Calculated properties

Sn substituting for Zn, with H added, near the a-Al2O3/a-InGaZn4O7 interface, depth in a-InGaZn4O7 = 0.3 Å, relative to interface 1
functional: TASK
remark: one site in one model; the glass itself may hold the carrier; its depth differs with its charge; the same calculation in HSE06 missed its lab check
(+3/+1) charge transition level above the VBM of amorphous InGaZn4O7: 1.37 eV

an O vacancy near the interface of amorphous HfO2 on amorphous InGaZn4O7, 0.6 Å into the amorphous InGaZn4O7 from interface 1
functional: TASK
remark: one site in one model; a metastable level in HSE06; the glass itself may hold the carrier; the same calculation in HSE06 missed its lab check
(+1/0) charge transition level above the VBM of amorphous InGaZn4O7: 1.59 eV